Simulation summary

| Crystal | Space group | System | Theory | Remark | Result |
|---|---|---|---|---|---|
| Hf$_{2}$GeSn | R3m | - | PBEsol | - | elastic Debye temperature 233.5 K |
| pentlandite Co$_{9}$S$_{8}$ | - | -0.75% biaxial strain in the (110) plane | LDA | - | density of states within about 0.4 eV of the Fermi level 0.403 states/eV per atom |
| TaNbN$_{2}$ | Pmm2 | - | AM05 | - | volume 10.6 Å³/atom |
| TiTaC$_{2}$ | R-3m | +2% uniaxial strain along [0001], other dimensions held | PBE | - | density of states within about 0.2 eV of the Fermi level 0.304 states/eV per atom; mean Fermi velocity 6.707 10⁵ m/s |
| MgCu$_{2}$Se$_{2}$ | P-4m2 | - | PET-MAD-S 1.6 (machine-learned potential) | - | volume 19.6 Å³/atom |
| Ca$_{2}$TiNbO$_{6}$ | P4/mmm | - | PBEsol | - | volume 12.0 Å³/atom |
| GeSi$_{2}$ | Cm | - | LDA | - | calculated smallest direct gap 0.646 eV |
| Hg3P2 | Pn-3m | - | PBEsol | - | volume 24.4 Å³/atom |
| Ba$_{3}$ZrTi$_{2}$O$_{9}$ | P4mm | at 15 GPa | PBEsol | - | change in volume -7.281 % |
| Y$_{2}$HfTiO$_{7}$ | Cm | - | PBE | - | calculated smallest direct gap 2.781 eV |
| AlGaAs2 | Cm | - | PBEsol | - | calculated smallest direct gap 1.032 eV |
| PbSn2C3 | P3m1 | -3% uniaxial strain along [0001], other dimensions held | PBEsol | - | calculated band gap 0.19 eV |
| Mo$_{2}$NbCN$_{2}$ | Pm | -3.6% biaxial strain in the (001) plane, other dimensions held | PET-MAD-S 1.6 (machine-learned potential) | - | energy relative to the unstrained cell 62.59 meV/atom; mean in-plane stress, positive in tension -26.98 GPa |
| TiPdTe2S2 | P2/m | - | rev-vdW-DF2 | doubtful: it includes the strain energy of another functional's geometry | formation energy -0.60 eV/atom |
| Hg$_{2}$STe | P4/mmm | on the lattice of Eu2STe | CHGNet 0.3.0 (machine-learned potential) | - | lowest optical phonon at the zone centre (negative if imaginary) -151.1 cm⁻¹ |
| zinc-blende InP | F-43m | -2.25% uniaxial strain along [110], other dimensions held | PET-OMat-S (machine-learned potential) | - | lowest optical phonon at the zone centre (negative if imaginary) 290.4 cm⁻¹ |